Calculations on Nb2Ni3Co intermetallic (R-3m, no. 166) with DFT (PBEsol) yield a density of electronic states g(E) within roughly 0.2 eV on either side of the Fermi level of 1.552 states/eV per atom.